Computed values

Formula; Case; Theory; Remark; Energy of the Cu interstitial or interstitialcy above the most stable state of Cu there [eV]
Cu diffusion along the coincidence interface of Rh(111) with Si-terminated 3C-SiC(111); matched at 4:3 surface cells, rotated by 30°, SiC strained by 0.7% and 0.7%; DFT-r2SCAN; "this method missed its lab check; an idealized interface; may depend on the cell's width"; 3.38